Mn (space group No. 217), dilute Ru impurity | r²SCAN (remark: it replaces Mn) | solution energy E_sol (elemental solute reference) -0.93 eV | solute misfit volume 0.6 Å³ per solute atom | solute magnetic moment 0.1 μB
BaPr₂ZnO₅ (space group No. 140), (101) surface plane, a half layer of O termination above Pr, from the bulk band edges | HSE06 (remark: 4f levels left out) | electron affinity 1.55 eV
GeTe₂ (space group No. 122), (100) surface plane, a half layer of Ge termination above 2 Te | r²SCAN+rVV10 | surface energy per unit area 0.43 J m-2
YPuBr5 (space group P21/m) | r²SCAN+rVV10 | yttrium site moment 0.11 μB | plutonium site moment 5.28 μB
monoclinic CaGa₂O₄, Cr atom occupying a Ga lattice site, 4e site (0.24, 0.06, 0.37) | r²SCAN with HSE06 band edges | triple donor level (3+/2+) above Ev 0.98 eV | triple donor level (3+/2+) below Ec 3.90 eV | double donor level (2+/1+) above Ev 1.52 eV | double donor level (2+/1+) below Ec 3.36 eV | donor level (1+/0) above Ev 3.50 eV | donor level (1+/0) below Ec 1.38 eV
CaCu₂Si₂ (space group No. 139), neutral Ca vacancy, calcium-rich environment | r²SCAN | defect formation energy (no ionic relaxation) 3.97 eV | change in total magnetic moment 0.0 μB
Cd4Te3S (space group Pmm2), Te on S's site, in the growth that favours it most | r²SCAN+rVV10 with HSE06 band edges (remark: Its formation energy is below zero at every Fermi level, so either the crystal takes up this defect in bulk, or a competing phase that would limit it isn't listed) | formation energy (charge 0, Fermi level at VBM) -0.13 eV
Be₄(P₂S₆)₃ (space group No. 12) | r²SCAN+rVV10 | layer exfoliation energy 16.0 meV/Å^2 | layer exfoliation energy (ΔE_exf) 52 meV/atom | monolayer E_vac − E_VBM 6.29 eV | monolayer EA 4.25 eV | layer height h from lowest to highest nucleus 4.32 Å
La₂ScAlO₆ (space group No. 14), La vacancy, defect formation energy minimized over growth conditions | r²SCAN with HSE06 band edges (remark: further charges may be stable) | formation energy (charge +1, Fermi level at VBM) 4.82 eV | formation energy (charge 0, Fermi level at VBM) 5.77 eV | formation energy (charge -1, Fermi level at VBM) 6.72 eV | formation energy (charge -2, Fermi level at VBM) 7.26 eV | formation energy (charge -3, Fermi level at VBM) 8.60 eV
scheelite-type SrMoO₄ (space group No. 88), Li atom occupying a Sr lattice site | r²SCAN with HSE06 band edges | acceptor level (0/1−) above Ev 1.10 eV | acceptor level (0/1−) below Ec 4.15 eV
Be2GeSiP4 (space group I-4) | r²SCAN | E_above_hull 0.0 meV/atom | cohesive energy Ec 4.11 eV per atom | ρ 2.95 g/cm³
Ba₄SrSn₅O₁₅ (space group No. 166), O vacancy, 9e site at (0.5, 0, 0), most favorable growth conditions for the defect | r²SCAN with HSE06 band edges (remark: further charges may be stable; The perfect crystal gains by a distortion that a defect or a carrier set off in another calculation, so it is probably unstable at 0 K, and these numbers are for the undistorted form) | formation energy ΔEf with the Fermi level at the center of the bandgap -1.23 eV